First-principles data

formula & symmetry & system & method & remark & result \\
\hline
HZO & Pc & defect pair of Zr-site La and Hf-site Si, polar orthorhombic phase, Hf and Zr in alternate (001) planes, charge 0, spin 1/2, about C1 symmetry, nucleus: O with 2 Hf at 2.09 to 2.22 Å, 1 O at 2.19 Å and 1 Zr at 2.20 Å, 2.19 Å from the atom with the most spin & DD-PBE0 on HSE06 geometries & a lower, rearranged state exists & ¹⁷O A_iso -62.5 MHz; anisotropic ¹⁷O hyperfine coupling constant b (A∥ = a + 2b) -59.4 MHz; ¹⁷O nuclear quadrupole coupling e²Qq/h -4.50 MHz; Voronoi atomic spin population ρ 0.361 electrons \\
quartz (silica) & P3₂21 & defect pair of Si-site Zr and Cu in an interstitial position, charge +2, spin 1/2, about C1 symmetry, nucleus: O with 2 Si at 1.64 to 1.66 Å and 1 Cu at 2.28 Å, 2.28 Å from the atom with the most spin & DFT-HSE06 & - & ¹⁷O A_iso -15.8 MHz; anisotropic ¹⁷O hyperfine coupling constant b (A∥ = a + 2b) -5.11 MHz; ¹⁷O nuclear quadrupole coupling e²Qq/h -4.68 MHz; asymmetry parameter of the electric-field-gradient (EFG) tensor 0.84; Voronoi atomic spin population ρ 0.024 electrons; local s-channel spin population (PAW-sphere projection) 0.002 electrons \\
HfO2 & Pca21 & Sr on Hf's site next to interstitial H, charge 0, spin 1/2, about C1 symmetry, nucleus: O with 1 O at 2.06 Å and 4 Hf at 2.18 to 2.32 Å, 2.06 Å from the atom with the most spin & r2SCAN on HSE06 geometries & this charge is never the stable one; the electron may be partly the host's own; in a test radical the isotropic part was over 25% off the all-electron value & ¹⁷O A_iso -92.3 MHz; anisotropic ¹⁷O hyperfine coupling constant b (A∥ = a + 2b) -59.1 MHz \\
tetragonal rutile tin dioxide & - & Sn-site Cr, charge -1, spin 3/2, about D2h symmetry, nucleus: O with 3 Sn at 2.06 Å, 3.81 Å from the atom with the most spin, mean of 4 alike & r2SCAN on HSE06 geometries & in a test radical the isotropic part was over 25% off the all-electron value & ¹⁷O A_iso -1.43 MHz; anisotropic ¹⁷O hyperfine coupling constant b (A∥ = a + 2b) -0.21 MHz \\
wurtzite zinc oxide & - & defect pair of Zn-site Ag and Zn-site Mg, charge +1, spin 1, about C1 symmetry, nucleus: O with 3 Zn at 1.96 to 2.01 Å and 1 Ag at 2.08 Å, 2.08 Å from the atom with the most spin & DFT-HSE06 & - & ¹⁷O A_iso -12.9 MHz; anisotropic ¹⁷O hyperfine coupling constant b (A∥ = a + 2b) -14.6 MHz; ¹⁷O nuclear quadrupole coupling e²Qq/h -2.87 MHz; asymmetry parameter of the electric-field-gradient (EFG) tensor 0.16; Voronoi atomic spin population ρ 0.209 electrons; local s-channel spin population (PAW-sphere projection) 0.005 electrons \\
m-zirconia & - & defect pair of Zr-site Hf and Zr-site Ti, charge -1, spin 1/2, about C1 symmetry, nucleus: O with 1 Ti at 2.03 Å and 2 Zr at 2.04 to 2.11 Å, 2.03 Å from the atom with the most spin & DFT-HSE06 & - & ¹⁷O A_iso 4.50 MHz; anisotropic ¹⁷O hyperfine coupling constant b (A∥ = a + 2b) -1.79 MHz; ¹⁷O nuclear quadrupole coupling e²Qq/h -1.14 MHz; asymmetry parameter of the electric-field-gradient (EFG) tensor 0.60; Voronoi atomic spin population ρ 0.012 electrons; local s-channel spin population (PAW-sphere projection) -0.001 electrons \\
α-Al2O3 & R-3c & Zn on Al's site next to Zn on Al's site, charge 0, spin 1, about Ci symmetry, nucleus: O with 3 Al at 1.83 to 1.97 Å and 1 Zn at 2.10 Å, 2.61 Å from the atom with the most spin, mean of 2 alike & DD-PBE0 on HSE06 geometries & HSE06, which gave the structure, may spread the hole too far & ¹⁷O A_iso -0.58 MHz; anisotropic ¹⁷O hyperfine coupling constant b (A∥ = a + 2b) -2.03 MHz; ¹⁷O nuclear quadrupole coupling e²Qq/h 2.00 MHz; Voronoi atomic spin population ρ 0.019 electrons \\
beta-gallium oxide & C2/m & Ga-site Au, charge +1, spin 1/2, on the Ga site with 6 O at a mean 2.00 Å, about C1 symmetry, nucleus: O with 3 Ga at 1.87 to 2.05 Å and 1 Au at 2.25 Å, 2.25 Å from the atom with the most spin & DD-PBE0 on HSE06 geometries & - & ¹⁷O A_iso -76.7 MHz; anisotropic ¹⁷O hyperfine coupling constant b (A∥ = a + 2b) -32.2 MHz; ¹⁷O nuclear quadrupole coupling e²Qq/h -1.97 MHz; Voronoi atomic spin population ρ 0.189 electrons \\
MgO & Fm-3m & Ga on Mg's site next to Ti on Mg's site, charge -1, spin 1, about C2v symmetry, nucleus: O with 5 Mg at 2.05 to 2.15 Å and 1 Ga at 2.18 Å, 4.56 Å from the atom with the most spin, mean of 2 alike & PBEsol on HSE06 geometries & - & ¹⁷O A_iso 5.86 MHz; anisotropic ¹⁷O hyperfine coupling constant b (A∥ = a + 2b) 0.57 MHz; ¹⁷O nuclear quadrupole coupling e²Qq/h -0.98 MHz; Voronoi atomic spin population ρ -0.009 electrons \\
antiferrodistortive strontium titanate & - & Ti-site Ru, charge -1, spin 1/2, about C4h symmetry, nucleus: O with 2 Ti at 1.94 to 1.98 Å and 2 Sr at 2.66 to 2.69 Å, 4.26 Å from the atom with the most spin, mean of 4 alike & DFT-HSE06 & some of the distortion may be the host's own & ¹⁷O A_iso -0.54 MHz; anisotropic ¹⁷O hyperfine coupling constant b (A∥ = a + 2b) -0.56 MHz; ¹⁷O nuclear quadrupole coupling e²Qq/h -1.17 MHz; asymmetry parameter of the electric-field-gradient (EFG) tensor 0.06; Voronoi atomic spin population ρ 0.003 electrons; local p-channel spin population (PAW-sphere projection) 0.002 electrons \\
zircon-type ZrSiO₄ & - & defect pair of O-site F and O-site F, charge +1, spin 1/2, about C2 symmetry, nucleus: O with 1 Si at 1.64 Å and 2 Zr at 2.14 to 2.33 Å, 2.33 Å from the atom with the most spin, mean of 2 alike & DFT-HSE06 & this charge is never the stable one & ¹⁷O A_iso 0.93 MHz; anisotropic ¹⁷O hyperfine coupling constant b (A∥ = a + 2b) -1.02 MHz; ¹⁷O nuclear quadrupole coupling e²Qq/h -3.11 MHz; asymmetry parameter of the electric-field-gradient (EFG) tensor 0.82; Voronoi atomic spin population ρ 0.014 electrons \\
hafnon (hafnium silicate) & - & Hf-site La, charge 0, spin 1/2, about C1 symmetry, nucleus: O with 1 Si at 1.66 Å and 2 Hf at 2.18 to 2.29 Å, 2.25 Å from the atom with the most spin & PBEsol on HSE06 geometries & the defect's images may have set the spin's place & ¹⁷O A_iso -33.5 MHz; anisotropic ¹⁷O hyperfine coupling constant b (A∥ = a + 2b) -48.0 MHz; ¹⁷O nuclear quadrupole coupling e²Qq/h 3.37 MHz; Voronoi atomic spin population ρ 0.301 electrons \\
α-quartz GeO2 & P3121 & Hf on Ge's site next to Hf on Ge's site, charge +1, spin 1/2, about C1 symmetry, nucleus: O with 1 Ge at 1.74 Å and 1 Hf at 1.94 Å, 2.54 Å from the atom with the most spin & r2SCAN on HSE06 geometries & a lower, rearranged state exists; in a test radical the isotropic part was over 25% off the all-electron value & ¹⁷O A_iso -26.9 MHz; anisotropic ¹⁷O hyperfine coupling constant b (A∥ = a + 2b) -21.4 MHz \\
cubic Y2O3 & Ia-3 & Ca on Y's site, charge 0, spin 1/2, on the Y site with 6 O at a mean 2.28 Å, about C1 symmetry, nucleus: O with 3 Y at 2.30 to 2.53 Å and 1 Ca at 2.52 Å, with the most spin & r2SCAN on HSE06 geometries & a lower, rearranged state exists; in a test radical the isotropic part was over 25% off the all-electron value & ¹⁷O A_iso -69.6 MHz; anisotropic ¹⁷O hyperfine coupling constant b (A∥ = a + 2b) -94.5 MHz \\